Compound & System & Functional & Remark & Result \\
\hline
β-Si$_3$N$_4$(0001) slab carrying 6.0 OH and 6.0 NH surface groups per nm² & trichloro(cyclopentadienyl)hafnium adsorbed, 1.50 nm² surface unit cell & transition-state theory on ωB97M-V//r2SCAN+rVV10 & not checked against measurements; includes a surface proton's move; the slab has a lower form & Arrhenius activation energy of molecular desorption (250 °C) 1.24 eV; log10 of the rate constant of molecular desorption in s⁻¹ (150 °C) 4.1; log10 of the rate constant of molecular desorption in s⁻¹ (250 °C) 6.9; log10 of the rate constant of molecular desorption in s⁻¹ (350 °C) 8.8; log10 of the rate constant of molecular desorption in s⁻¹ (450 °C) 10.1 \\
bare ruthenium(0001) & tricarbonyl(trimethylenemethane)ruthenium adsorbed on a full inhibitor layer of pyridine (bound by pyridine → pyridine*; 2.5 per nm²), 1.57 nm² surface unit cell & transition-state theory on r2SCAN+rVV10 & not checked against measurements; with estimated vibrations & Arrhenius activation energy of molecular desorption (250 °C) 0.56 eV; log10 of the prefactor of molecular desorption in s⁻¹ (250 °C) 17.6; log10 of the rate constant of molecular desorption in s⁻¹ (150 °C) 10.8; log10 of the rate constant of molecular desorption in s⁻¹ (250 °C) 12.1; log10 of the rate constant of molecular desorption in s⁻¹ (350 °C) 13.0 \\
amorphous SiO$_2$ with 4.1 OH per 100 Å² of surface & HCOOH adsorbed, 1.45 nm² surface unit cell & transition-state theory on r2SCAN+rVV10 & not checked against measurements; one patch of a glass that a learned potential made; the slab has a lower form & Arrhenius activation energy of molecular desorption (250 °C) 0.81 eV; log10 of the prefactor of molecular desorption in s⁻¹ (250 °C) 17.3; log10 of the rate constant of molecular desorption in s⁻¹ (150 °C) 7.7; log10 of the rate constant of molecular desorption in s⁻¹ (250 °C) 9.5; log10 of the rate constant of molecular desorption in s⁻¹ (350 °C) 10.8; log10 of the rate constant of molecular desorption in s⁻¹ (450 °C) 11.6 \\
bare molybdenum(110) & bis(tert-butylimido)bis(dimethylamido)molybdenum adsorbed on a full inhibitor layer of acetylacetone (enol) (bound by Hacac → C5H7O2* + ½ H2; 3.3 per nm²), less one molecule per cell,, 1.54 nm² surface unit cell & transition-state theory on optB88-vdW//r2SCAN+rVV10 & not checked against measurements; with estimated vibrations & Arrhenius activation energy of molecular desorption (250 °C) 1.02 eV; log10 of the rate constant of molecular desorption in s⁻¹ (150 °C) 7.5; log10 of the rate constant of molecular desorption in s⁻¹ (250 °C) 9.9; log10 of the rate constant of molecular desorption in s⁻¹ (350 °C) 11.4 \\